Simulation summary

| crystal | system | functional | remark | result |
|---|---|---|---|---|
| α-cristobalite SiO2(101) with 4.9 single silanols per nm² | reaction O-SiH3* + N2H4 → O-SiH2(NHNH2)* + H2 (co-reactant's ligand exchange; following O-H* + SiH3(NiPr2) → O-SiH3* + HNiPr2; the grafted Si is bonded to one O of the surface), 1.63 nm² cell | r²SCAN+rVV10 | - | length of the new Si-N bond in the product 1.74 Å; length of the new H-O bond in the product 1.00 Å |
| amorphous Si3N4 film surface with NH2 and NH site densities of 4.3 and 4.3 nm⁻², respectively | reaction N-H* + SiHCl3 → N-SiCl3* + H2, 1.16 nm² surface unit cell | r²SCAN+rVV10 | its edge-sharing tetrahedra may be unusually reactive; one patch of a glass that a learned potential made; other bonds change too; the slab has a lower form | length of the new Si-N bond in the product 1.68 Å; length of the new H-N bond in the product 1.01 Å |